First-principles data

Boltzmann equation in r2SCAN run on cubic spinel CdIn2O4 finished: fraction of the phonon thermal conductivity carried by interband tunneling at 300 K (r2SCAN BTE) = 3.23 %, κL anisotropy (max/min) at 300 K from the r²SCAN phonon BTE = 1.00, smallest eigenvalue of the κL tensor at 300 K (r2SCAN-BTE) = 16.48 W m-1 K-1, mean ratio of phonon line width to phonon frequency at 300 K (DFT-BTE, r2SCAN) = 1.42 %, avg. lattice thermal conductivity (LTC) at 300 K with the r2SCAN meta-GGA = 16.48 W m-1 K-1
Boltzmann equation in r2SCAN run on TiSn2O6 (P4_2/mnm, no. 136) finished: fraction of the phonon thermal conductivity carried by interband tunneling at 300 K (r2SCAN BTE) = 3.00 %, κL anisotropy (max/min) at 300 K from the r²SCAN phonon BTE = 1.19, smallest eigenvalue of the κL tensor at 300 K (r2SCAN-BTE) = 17.65 W m-1 K-1, mean ratio of phonon line width to phonon frequency at 300 K (DFT-BTE, r2SCAN) = 1.40 %, avg. lattice thermal conductivity (LTC) at 300 K with the r2SCAN meta-GGA = 18.8 W m-1 K-1
Boltzmann equation in r2SCAN run on stillwellite-type LaGeBO5 (P3_1, no. 144) finished: fraction of the phonon thermal conductivity carried by interband tunneling at 300 K (r2SCAN BTE) = 13.77 %, κL anisotropy (max/min) at 300 K from the r²SCAN phonon BTE = 1.82, minimum over directions of the r2SCAN lattice thermal conductivity (LTC) at 300 K = 2.66 W m-1 K-1, mean ratio of phonon line width to phonon frequency at 300 K (DFT-BTE, r2SCAN) = 2.05 %, lattice thermal conductivity (κxx + κyy + κzz)/3 at 300 K (r2SCAN, BTE) = 3.38 W m-1 K-1
Boltzmann equation in r2SCAN+rVV10 run on gamma-GeTe (Pnma) finished: fraction of the phonon thermal conductivity carried by interband tunneling at 300 K (r2SCAN BTE) = 2.00 %, κL anisotropy (max/min) at 300 K from the r²SCAN phonon BTE = 6.73, smallest eigenvalue of the κL tensor at 300 K (r2SCAN-BTE) = 0.92 W m-1 K-1, mean ratio of phonon line width to phonon frequency at 300 K (DFT-BTE, r2SCAN) = 1.10 %, lattice thermal conductivity (κxx + κyy + κzz)/3 at 300 K (r2SCAN, BTE) = 3.19 W m-1 K-1 [lab value: GeTe (R3m): thermal conductivity = 8 W/(m K) (300 K)]
Boltzmann equation in r2SCAN run on Zr8O2N3 (C2/m, no. 12) finished: fraction of the phonon thermal conductivity carried by interband tunneling at 300 K (r2SCAN BTE) = 1.00 %, mean ratio of phonon line width to phonon frequency at 300 K (DFT-BTE, r2SCAN) = 0.50 %
Boltzmann equation in r2SCAN run on FeAs4 (C2221) finished: fraction of the phonon thermal conductivity carried by interband tunneling at 300 K (r2SCAN BTE) = 0.78 %, κL anisotropy (max/min) at 300 K from the r²SCAN phonon BTE = 1.28, smallest eigenvalue of the κL tensor at 300 K (r2SCAN-BTE) = 10.05 W m-1 K-1, mean ratio of phonon line width to phonon frequency at 300 K (DFT-BTE, r2SCAN) = 0.43 %, avg. lattice thermal conductivity (LTC) at 300 K with the r2SCAN meta-GGA = 11.1 W m-1 K-1
Boltzmann equation in r2SCAN run on CaS (F-43m) finished: fraction of the phonon thermal conductivity carried by interband tunneling at 300 K (r2SCAN BTE) = 0.92 %, κL anisotropy (max/min) at 300 K from the r²SCAN phonon BTE = 1.00, smallest eigenvalue of the κL tensor at 300 K (r2SCAN-BTE) = 16.30 W m-1 K-1, mean ratio of phonon line width to phonon frequency at 300 K (DFT-BTE, r2SCAN) = 1.23 %, avg. lattice thermal conductivity (LTC) at 300 K with the r2SCAN meta-GGA = 16.3 W m-1 K-1
Boltzmann equation in r2SCAN run on BiNiO(AsO4) (P-1, no. 2) finished: fraction of the phonon thermal conductivity carried by interband tunneling at 300 K (r2SCAN BTE) = 4.93 %, mean ratio of phonon line width to phonon frequency at 300 K (DFT-BTE, r2SCAN) = 1.93 %
Boltzmann equation in r2SCAN run on BiGa2Al(BO3)4 (C2, no. 5) finished: fraction of the phonon thermal conductivity carried by interband tunneling at 300 K (r2SCAN BTE) = 7.54 %, κL anisotropy (max/min) at 300 K from the r²SCAN phonon BTE = 1.02, smallest eigenvalue of the κL tensor at 300 K (r2SCAN-BTE) = 6.20 W m-1 K-1, mean ratio of phonon line width to phonon frequency at 300 K (DFT-BTE, r2SCAN) = 1.47 %, avg. lattice thermal conductivity (LTC) at 300 K with the r2SCAN meta-GGA = 6.28 W m-1 K-1
Boltzmann equation in r2SCAN run on Ga3AlN4 (Pm, no. 6) finished: fraction of the phonon thermal conductivity carried by interband tunneling at 300 K (r2SCAN BTE) = 0.00 %, κL anisotropy (max/min) at 300 K from the r²SCAN phonon BTE = 1.30, smallest eigenvalue of the κL tensor at 300 K (r2SCAN-BTE) = 126.41 W m-1 K-1, mean ratio of phonon line width to phonon frequency at 300 K (DFT-BTE, r2SCAN) = 0.30 %, avg. lattice thermal conductivity (LTC) at 300 K with the r2SCAN meta-GGA = 141.22 W m-1 K-1
Boltzmann equation in r2SCAN+rVV10 run on Al2GeTe (I-42d) finished: fraction of the phonon thermal conductivity carried by interband tunneling at 300 K (r2SCAN BTE) = 0.65 %, κL anisotropy (max/min) at 300 K from the r²SCAN phonon BTE = 1.09, smallest eigenvalue of the κL tensor at 300 K (r2SCAN-BTE) = 21.50 W m-1 K-1, mean ratio of phonon line width to phonon frequency at 300 K (DFT-BTE, r2SCAN) = 0.72 %, direction-averaged lattice thermal conductivity κL at 300 K from dispersion-corrected r2SCAN = 22.8 W m-1 K-1
Boltzmann equation in r2SCAN run on Lu2UO6 (Immm, no. 71) finished: fraction of the phonon thermal conductivity carried by interband tunneling at 300 K (r2SCAN BTE) = 9.02 %, κL anisotropy (max/min) at 300 K from the r²SCAN phonon BTE = 1.04, smallest eigenvalue of the κL tensor at 300 K (r2SCAN-BTE) = 8.13 W m-1 K-1, mean ratio of phonon line width to phonon frequency at 300 K (DFT-BTE, r2SCAN) = 3.14 %, lattice thermal conductivity (κxx + κyy + κzz)/3 at 300 K (r2SCAN, BTE) = 8.25 W m-1 K-1